{"formula": "F⁻-assisted hydrolysis of the Si–N bond in the silicon nitride cluster model Si(NHSiH3)2(OH)-NHSiH3 in aqueous solution", "case": "3 further explicit waters, etchant at 1 mol/L, associative path", "xc": "LC-ωPBE-D3(BJ)/SMD//B3LYP-D4", "remark": "this method missed its lab check; ωB97M-V's Si-N barriers are far below those from measured etch rates", "Gibbs energy barrier at 25 °C (largest rise from the reactants or any minimum reached first) [kJ/mol]": 89.6, "log10 of the Eyring rate per bond in s⁻¹ (25 °C, 1 mol/L of etchant)": -2.9}
{"formula": "gas-phase EI fragmentation pathway AuCl(C2H4) + e⁻ → Au(C2H4) + Cl⁺ + 2e⁻", "xc": "r2SCAN-D4//ωB97X-D3(BJ)", "remark": "not checked against measurements", "thermochemical threshold energy at 0 K [eV]": 17.61}
{"formula": "one Cd atom on a perfect, vacancy-free 1T-ZrS2 ML sheet (freestanding)", "case": "where it lands, in a periodic sheet of 48 atoms", "xc": "r2SCAN+rVV10", "highest filled level relative to the vacuum (on the atom's side) [eV]": -5.53, "lowest empty level relative to the vacuum (on the atom's side) [eV]": -5.09}
{"formula": "monoclinic hafnium oxide", "case": "interstitial arsenic, in the lowest form on its migration path", "xc": "DFT-HSE06", "remark": "not checked against measurements", "lowest principal value of the elastic dipole (positive if it expands the crystal) (charge +3, Fermi level at the valence band top) [eV]": 14.6, "middle principal value of the elastic dipole (positive if it expands the crystal) (charge +3, Fermi level at the valence band top) [eV]": 27.2, "highest principal value of the elastic dipole (positive if it expands the crystal) (charge +3, Fermi level at the valence band top) [eV]": 32.4}
{"formula": "amorphous SiO2 with 4.1 OH per nm²", "case": "reaction O-H* + SiH2(NEt2)2 → O-SiH(NEt2)2* + H2 (first ligand exchange), 1.45 nm² cell", "xc": "r2SCAN+rVV10", "remark": "one patch of a glass that a learned potential made", "zero-point correction to the activation barrier (from the adsorbed state) [eV]": -0.10, "zero-point correction to the transition-state energy (relative to the separated reactants) [eV]": -0.08, "zero-point correction to the adsorption energy before reaction [eV]": 0.02, "zero-point correction to the reaction energy (from the separated reactants to the separated products) [eV]": -0.20}
{"formula": "cleavage of hydrogen from surface-bound CH3OH, with CH3O and H both staying adsorbed, on TaSi2(10-12) terminated by silicon", "xc": "RPBE//rev-vdW-DF2", "remark": "not checked against measurements", "reaction energy (each species adsorbed separately) [eV]": -0.90}
{"formula": "the aqueous cleavage of the Ge-O bond of Ge(OH)3-OSiH3 (a cluster model of SiGe's oxide) by HBr", "case": "3 further explicit waters, etchant at 1 mol/L, its parts already together, associative path", "xc": "PBE0-D3(BJ)/SMD//B3LYP-D4", "remark": "this method missed its lab check; in ωB97M-V/SMD it lies below a neighboring minimum, so is no barrier from that side", "Gibbs energy of the first transition state relative to the separated reactants (Ge-Br forms and 2 H transfers, 25 °C) [kJ/mol]": 39.0}
{"formula": "silicon", "case": "interstitial scandium, charge +1, spin 1, about C3v symmetry, nucleus: Si with 4 Si at 2.35 to 2.48 Å and 1 Sc at 2.77 Å, 2.77 Å from the atom with the most spin, mean of 3 alike", "xc": "DFT-HSE06", "remark": "the ground state is unsure", "net spin on the atom (in its Voronoi cell) [electrons]": 0.072, "net s spin on the atom (in its PAW sphere) [electrons]": -0.001, "net p spin on the atom (in its PAW sphere) [electrons]": 0.009, "net d spin on the atom (in its PAW sphere) [electrons]": 0.004}
{"formula": "theta-alumina", "case": "aluminum-site vacancy paired with a nitrogen-for-oxygen substitution, charge +3, at a 3-fold site of O, Cs symmetry, local vibrational mode: the 2nd highest of 2", "xc": "DFT-r2SCAN", "share of the mode's kinetic energy (on the defect's N)": 0.61, "share of the mode's kinetic energy (on an O 1.33 Å from the defect's N, the higher in share of 2 such)": 0.13, "share of the mode's kinetic energy (on an O 1.33 Å from the defect's N, the lower in share of 2 such)": 0.13, "share of the mode's kinetic energy (on an O 1.36 Å from the defect's N)": 0.03}
{"formula": "low-density amorphous InGaZnO4 (5.24 g/cm³)", "case": "O atom (bonded to 2 In and 1 Zn; 3.71 Å from the defect) at an O vacancy (charge 0; the missing O was bonded to 1 Ga and 2 Zn; nearest metals Ga at 1.4 Å, Zn at 1.6 Å, Zn at 2.4 Å, Zn at 3.2 Å and In at 3.5 Å)", "xc": "DFT-r2SCAN", "remark": "not checked against measurements; a learned potential made the glass; with the core hole its sign may differ", "initial-state O 1s binding-energy shift (relative to its element's mean in the defect-free film) [eV]": -0.46, "initial-state O 1s binding-energy shift (relative to the same atom without the defect) [eV]": 0.01}
{"formula": "cubic cobalt disilicide", "sg": "Fm-3m", "case": "argon-for-silicon substitution", "xc": "LAK + defect scattering theory", "remark": "not checked against measurements", "residual resistivity in the dilute limit [μΩ cm per at.%]": 17.3}
{"formula": "NF3 adsorbed on bare β-Ga2O3(010)", "case": "coverage 0.73 per nm², reacted: split into NO (with O from the surface, unbound) and 3 × F (on Ga), 3 F-N bonds opened", "xc": "RPBE-D3//r2SCAN+rVV10", "remark": "not checked against measurements; the surface is metastable, as it has a lower form; other products may be lower", "reactive adsorption energy from the gas (negative if exothermic) [eV]": -6.75}
{"formula": "CuAu-ordered Ga0.5Al0.5As", "sg": "P-4m2", "case": "phosphorus-for-gallium substitution, an ordered alloy", "xc": "r2SCAN with HSE06 band edges", "zero phonon line (hole capture at charge 0) [eV]": 1.11, "relaxation energy (hole capture at charge 0) [eV]": 0.97, "mean phonon energy (hole capture at charge 0) [meV]": 7, "lower bound on the Huang Rhys factor (hole capture at charge 0)": 140.2, "classical barrier to nonradiative capture (hole capture at charge 0) [eV]": 0.01}
{"formula": "clean Ru(0001)", "case": "reaction CoCp(CO)2 → Co(C5H5)(CO)* + CO* (CoCp(CO)2 = dicarbonyl(cyclopentadienyl)cobalt) at a full inhibitor layer of acetylacetone (enol) (bound by Hacac → C5H7O2* + ½ H2; 2.5 per nm²), 1.57 nm² cell", "xc": "r2SCAN+rVV10", "remark": "not checked against measurements; the inhibitors move aside, over an unknown barrier; the top may be a constrained point on the way into the layer", "transition-state energy (relative to the separated reactants) [eV]": 0.19}
{"formula": "a-InGaZnO (In:Ga:Zn = 1:3:2)", "case": "96 O atoms, defect-free, quenched sample 3", "xc": "r2SCAN with semicore states", "remark": "such values missed their lab check; a learned potential made the glass", "mean size of the quadrupole coupling C_Q of ¹⁷O (over all) [MHz]": 3.91, "mean size of the quadrupole coupling C_Q of ¹⁷O (over the 58 bonded to 3 metals) [MHz]": 4.74, "mean size of the quadrupole coupling C_Q of ¹⁷O (over the 36 bonded to 4 metals) [MHz]": 2.61}
{"formula": "amorphous Ga-Zn oxide (Ga:Zn = 1:5)", "case": "Zn atom (neighbours O at 1.91, 1.94, 1.97 and 2.02 Å; nearest metal Zn at 2.97 Å; 3.43 Å from the defect) at an O vacancy (charge +1; the missing O was bonded to 2 Ga and 1 Zn; nearest metals Ga at 1.6 Å, Zn at 1.8 Å, Ga at 2.1 Å, Zn at 3.4 Å and Zn at 3.4 Å)", "xc": "LAK on r2SCAN geometries", "remark": "not checked against measurements; a learned potential made the glass; the isotropic part lacks core polarization; this form is never the stable one in HSE06", "isotropic ⁶⁷Zn hyperfine coupling [MHz]": -9.7, "principal ⁶⁷Zn hyperfine value (smallest in size) [MHz]": -9.5, "principal ⁶⁷Zn hyperfine value (middle in size) [MHz]": -9.6, "principal ⁶⁷Zn hyperfine value (largest in size) [MHz]": -10.0}
{"formula": "pristine (100) face of TiN", "case": "ordered monolayer of the carboxylic acid C13H10O2 (R-COOH → RCOO* + ½ H2, R = biphenyl-4-yl), 4.48 molecules per nm², 2 per cell", "xc": "rev-vdW-DF2", "remark": "this kind of calculation missed its lab check; such changes were mostly too negative", "change in work function on coating [eV]": -0.21}
{"formula": "the aqueous oxidation of the Ge-Si bond of GeH2(OH)-SiH3 (a cluster model of SiGe) by HO2⁻", "case": "3 further explicit waters, etchant at 1 mol/L, multistep oxidation", "xc": "LC-ωPBE-D3(BJ)/SMD//B3LYP-D4", "remark": "this method missed its lab check; ωB97M-V's barriers for Ge and SiGe are far above those from measured etch rates", "Gibbs energy barrier at 25 °C (largest rise from the reactants or any minimum reached first) [kJ/mol]": 59.0, "log10 of the Eyring rate per bond in s⁻¹ (25 °C, 1 mol/L of etchant)": 2.5}
{"formula": "4H-SiC", "sg": "P63mc", "case": "interstitial Zn, 4H polytype, charge +2, no free-carrier scattering, 1e20 defects/cm³, averaged over directions", "xc": "PBEsol (partly with r2SCAN force constants) + T-matrix and Boltzmann transport", "remark": "the same calculation in r2SCAN missed its lab check on dopants that give free carriers; the defect's scattering is probably a little low", "reduction of the lattice thermal conductivity at 300 K [%]": 62, "added thermal resistivity at 300 K [m K/kW]": 3.8}
{"formula": "3C-SiC:Ge (F-43m, [Ge] = 1.8×10²¹ cm⁻³, 3.7% of Si sites)", "case": "periodic array of neutral dopants, at the undoped r2SCAN lattice, no spin-orbit coupling", "xc": "DFT-r2SCAN", "remark": "not checked against measurements", "number of free carriers per dopant in the host's bands": 0.00}
{"formula": "amorphous HfSiO4", "case": "reaction Hf-O + HCl → Hf-Cl + H-O of one molecule with one Hf-O bond, at one 2.24 Å bond picked as typical, with the attacked Hf bonded to 6 O, and the leaving O to 1 Si and 2 Hf at angles of 104° and 127° to the bond, before the molecule comes", "xc": "r2SCAN+rVV10", "remark": "a learned potential made the glass", "Bader charge of the attacked Hf [e]": 2.66, "Bader charge of the leaving O [e]": -1.51}
{"formula": "gaseous PdCl2(PMe3)⁻", "case": "doublet, anion of: dichloro(trimethylphosphine)palladium", "xc": "ωB97X-D3(BJ)", "Hirshfeld spin population on the trimethylphosphine ligand": 0.15}
{"formula": "Ge(100)-(2×1) surface with all dimers doubly occupied by Cl (one per dimer atom)", "case": "recoil ejection of Cl from the surface, kick along the outward normal to the Cl atom, which has 1 Cl-Ge bond to the surface and is outermost, 1.28 nm² cell at 0 K, one trajectory after a recoil of 4.043 eV", "xc": "r2SCAN molecular dynamics", "magnetic moment within the Cl's atomic spheres (at 13.19 fs) [μB]": 0.00, "magnetic moment within the Cl's atomic spheres (at 25.24 fs) [μB]": 0.00, "magnetic moment within the Cl's atomic spheres (at 43.66 fs) [μB]": 0.00, "magnetic moment within the Cl's atomic spheres (at 68.14 fs) [μB]": 0.46, "magnetic moment within the Cl's atomic spheres (at 99.4 fs) [μB]": 0.51}
{"formula": "indium gallium oxide (amorphous, 2 In per 1 Ga)", "case": "O atom (bonded to 1 In and 2 Ga; to 3 In and 1 Ga without the defect; 2.45 Å from the defect) at an O vacancy holding one H (charge -1; as H on metal; the missing O was bonded to 3 In and 1 Ga; nearest metals In at 1.7 Å, Ga at 2.2 Å, In at 2.2 Å, Ga at 2.5 Å and Ga at 3.5 Å)", "xc": "DFT-r2SCAN", "remark": "not checked against measurements; a learned potential made the glass; metals trap two of the electrons, and in HSE06 such forms are almost never as stable as charge +1; without the cell's charged background, about 0.2 eV higher per unit of positive charge; with the core hole its sign may differ", "initial-state O 1s binding-energy shift (relative to its element's mean in the defect-free film) [eV]": -0.32, "initial-state O 1s binding-energy shift (relative to the same atom without the defect) [eV]": -0.19}